When Sr2SnS3 (space group C2/c) is calculated with SevenNet-l3i5 (machine-learned potential), the bulk modulus is 49 GPa.
When IrCo4Ni2 (space group R3m) is calculated with PET-OMat-S (machine-learned potential), the bulk modulus is 203 GPa.
When Rb3K2LiBi2 (space group R-3m, no. 166) is calculated with DFT (r2SCAN), the bulk modulus is 12 GPa.
We ran PET-MAD-S 1.6 (machine-learned potential) on CuAg2NbS3Te (space group Cc, no. 9) and found that its bulk modulus is 25 GPa.
When L10 VIr (space group P4/mmm) is calculated with MACE-MPA-0 (machine-learned potential), the bulk modulus is 262 GPa.
We ran PET-OMAD-S (machine-learned potential) on In5GaP4Sb2 (space group Pm) and found that its bulk modulus is 56 GPa.
When Au2InAlSSe3 (space group P1, no. 1) is calculated with PET-OMAD-S (machine-learned potential), the bulk modulus is 26 GPa.
When Hf2NbGa (space group Cmcm, no. 63) is calculated with PET-OMat-S (machine-learned potential), the bulk modulus is 121 GPa.
We ran DFT-PBEsol on RhPd5 (space group Cmmm) and found that its bulk modulus is 218 GPa.
When BiSF (space group P63mc) (on the lattice of BiSeF) is calculated with optB88-vdW, the bulk modulus is 20 GPa.
When Sc4PtAg3 (space group P4/mmm) is calculated with DFT-PBEsol, the bulk modulus is 104 GPa.
We ran DFT-PBEsol on BaSrZr2O6 (space group Pmm2, no. 25) and found that its bulk modulus is 155 GPa.
We ran DFT (r2SCAN) on ordered AlSb0.6As0.4 (space group C2, no. 5) and found that its bulk modulus is 63 GPa.
When Y4SiGeS2 (space group Cmmm, no. 65) is calculated with PET-OMat-S (machine-learned potential), the bulk modulus is 74 GPa.
When RbPbBi (space group P63mc, no. 186) is calculated with DFT-PBEsol, the bulk modulus is 19 GPa.
We ran vdW-DF3-opt1 on HgAsP (space group P3m1, no. 156) and found that its bulk modulus is 23 GPa.